DFT results

* La1 Sc1 Se4 Tl2 in P2/m, No. 10, Sn substituting for Sc (SnSc), 1 in 4: HSE06 substitution energy 4.2 eV
* Rb2MgZnAu2Te4 in C222: OFR2 hole mass (harmonic mean over directions) 0.667 m_e